Within GGA-PBEsol, CaPdAg4 (F-43m) (-0.5% biaxial strain in the (111) plane) is found to have a volume of 18 Å³ per atom. Ga6PAs4Sb (P3m1) was studied in GGA-PBEsol (remark: without LO-TO splitting), where its highest optical phonon frequency at Γ equals 344 1/cm. Within PET-OMAD-S (machine-learned potential), Pb2HgS2Se (P-3m1) (remark: without LO-TO splitting) is found to have a highest optical phonon frequency at Γ of 208 1/cm. the Zr-Pd-Au-Al compound Zr3Pd5AuAl3 (Imm2) was studied in PET-OMAD-S (machine-learned potential), where its highest zone-center phonon frequency of the computed cell equals 255.2 1/cm.